Calculations on Sn6SiO8 (P63mc, No. 186) with HSE06 (on a learned potential's structures, which DFT didn't relax again where its forces were small, with any size correction from that potential's own relaxations, and in HSE06's lattice) yield a migration barrier for interstitial Cu along the easiest path, by HSE06 of 1.52 eV.
Calculations on Sn7Nb12O44 (P-1, No. 2) (ion: Cu, by: interstitial, directions: 1) with a search for hops corrected in HSE06 (with a learned potential, which alone relaxed some or all structures) yield a migration barrier for interstitial Cu along the easiest path, by HSE06 of 1.68 eV.
With a search for hops corrected in HSE06 (with a learned potential, which alone relaxed some or all structures), we obtain for pyrite-type SiN2 (remark: here with no correction for the supercell's size) a migration barrier for interstitial Cu along the easiest path, by HSE06 of 0.83 eV.
With HSE06 (on a learned potential's structures, which DFT didn't relax again where its forces were small, with any size correction from that potential's own relaxations, and in HSE06's lattice), we obtain for BaLu2O4 (Cmcm, No. 63) (ion: Cu, by: interstitial, directions: 1) a migration barrier for interstitial Cu along the easiest path, by HSE06 of 2.76 eV.
Calculations on ZnGa2GeN4 (P-42m, No. 111) (ion: Cu, by: interstitial, directions: 1) with a search for hops corrected in HSE06 (with a learned potential, which alone relaxed some or all structures) yield a migration barrier for interstitial Cu along the easiest path, by HSE06 of 1.33 eV.
Calculations on strontium scandate (Cmcm, No. 63) (ion: Cu, by: interstitial, directions: 1) with HSE06 (on a learned potential's structures, which DFT didn't relax again where its forces were small, with any size correction from that potential's own relaxations, and in HSE06's lattice) yield a migration barrier for interstitial Cu along the easiest path, by HSE06 of 2.66 eV.
Calculations on double perovskite LiLa2RuO6 (ion: Cu, by: interstitial, directions: 1) with HSE06 (on a learned potential's structures, which DFT didn't relax again where its forces were small, with any size correction from that potential's own relaxations, and in HSE06's lattice) yield a migration barrier for interstitial Cu along the easiest path, by HSE06 of 1.18 eV.
With a search for hops corrected in HSE06 (with a learned potential, which alone relaxed some or all structures), we obtain for MgAl2SnN4 (I-4) (ion: Cu, by: interstitial, directions: 1) a migration barrier for interstitial Cu along the easiest path, by HSE06 of 1.47 eV.
Calculations on B-Nb2O5 (C2/c) (ion: Cu, by: interstitial, directions: 1) with a search for hops corrected in HSE06 (with a learned potential, which alone relaxed some or all structures) yield a migration barrier for interstitial Cu along the easiest path, by HSE06 of 1.32 eV.
With HSE06 (on a learned potential's structures, which DFT didn't relax again where its forces were small, with any size correction from that potential's own relaxations, and in HSE06's lattice), we obtain for Na3Y3HgO7 (R3) (ion: Cu, by: interstitial, directions: 1) (remark: here with no correction for the supercell's size) a migration barrier for interstitial Cu along the easiest path, by HSE06 of 1.12 eV.
With HSE06 (on a learned potential's structures, which DFT didn't relax again where its forces were small, with any size correction from that potential's own relaxations, and in HSE06's lattice), we obtain for CaFe3Ti4O12 (Im-3) a migration barrier for interstitial Cu along the easiest path, by HSE06 of 0.4 eV.
Calculations on Mg6Hf9N16 (C2/m) with HSE06 (on a learned potential's structures, which DFT didn't relax again where its forces were small, with any size correction from that potential's own relaxations, and in HSE06's lattice) (remark: here with no correction for the supercell's size) yield a migration barrier for interstitial Cu along the easiest path, by HSE06 of 0.61 eV.
With HSE06 (on a learned potential's structures, which DFT didn't relax again where its forces were small, with any size correction from that potential's own relaxations, and in HSE06's lattice), we obtain for ilmenite magnesium metatitanate (ion: Cu, by: interstitial, directions: 1) a migration barrier for interstitial Cu along the easiest path, by HSE06 of 1.75 eV.
Calculations on Ni8Cr2O11 (P-3, No. 147) (ion: Cu, by: interstitial, directions: 1) with a search for hops corrected in HSE06 (with a learned potential, which alone relaxed some or all structures) yield a migration barrier for interstitial Cu along the easiest path, by HSE06 of 3.07 eV.
Calculations on ScAl(BO3)2 (R-3, No. 148) (ion: Cu, by: interstitial, directions: 1) with HSE06 (on a learned potential's structures, which DFT didn't relax again where its forces were small, with any size correction from that potential's own relaxations, and in HSE06's lattice) yield a migration barrier for interstitial Cu along the easiest path, by HSE06 of 0.33 eV.
With HSE06 (on a learned potential's structures, which DFT didn't relax again where its forces were small, with any size correction from that potential's own relaxations, and in HSE06's lattice), we obtain for La2NiPtO6 (P21/c) a migration barrier for interstitial Cu along the easiest path, by HSE06 of 0.62 eV.
Calculations on alpha-aluminum oxide with HSE06 (on a learned potential's structures, which DFT didn't relax again where its forces were small, with any size correction from that potential's own relaxations, and in HSE06's lattice) yield a migration barrier for interstitial Cu along the easiest path, by HSE06 of 1.87 eV.
With a search for hops corrected in HSE06 (with a learned potential, which alone relaxed some or all structures), we obtain for RaLa2O4 (Pnma) (ion: Cu, by: interstitial, directions: 1) a migration barrier for interstitial Cu along the easiest path, by HSE06 of 1.17 eV.
Calculations on Be2Si3C4 (P-42m, No. 111) (ion: Cu, by: interstitial, directions: 1) with HSE06 (on a learned potential's structures, which DFT didn't relax again where its forces were small, with any size correction from that potential's own relaxations, and in HSE06's lattice) yield a migration barrier for interstitial Cu along the easiest path, by HSE06 of 1.84 eV.
With HSE06 (on a learned potential's structures, which DFT didn't relax again where its forces were small, with any size correction from that potential's own relaxations, and in HSE06's lattice), we obtain for NaSr2AsO4 (Pmn21, No. 31) (ion: Cu, by: interstitial, directions: 1) (remark: here with no correction for the supercell's size) a migration barrier for interstitial Cu along the easiest path, by HSE06 of 0.99 eV.
Calculations on LiLa2TaO6 (P21/c, No. 14) (ion: Cu, by: interstitial, directions: 1) with HSE06 (on a learned potential's structures, which DFT didn't relax again where its forces were small, with any size correction from that potential's own relaxations, and in HSE06's lattice) (remark: here with no correction for the supercell's size) yield a migration barrier for interstitial Cu along the easiest path, by HSE06 of 1.33 eV.
Calculations on manganese metagermanate (I41/a, No. 88) (ion: Cu, by: interstitial, directions: 1) with HSE06 (on a learned potential's structures, which DFT didn't relax again where its forces were small, with any size correction from that potential's own relaxations, and in HSE06's lattice) yield a migration barrier for interstitial Cu along the easiest path, by HSE06 of 0.6 eV.
Calculations on Ca6SnO8 (Cmmm, No. 65) with HSE06 (on a learned potential's structures, which DFT didn't relax again where its forces were small, with any size correction from that potential's own relaxations, and in HSE06's lattice) yield a migration barrier for interstitial Cu along the easiest path, by HSE06 of 3.78 eV.
With HSE06 (on a learned potential's structures, which DFT didn't relax again where its forces were small, with any size correction from that potential's own relaxations, and in HSE06's lattice), we obtain for Si35C37 (Pm, No. 6) (remark: here with no correction for the supercell's size) a migration barrier for interstitial Cu along the easiest path, by HSE06 of 1.33 eV.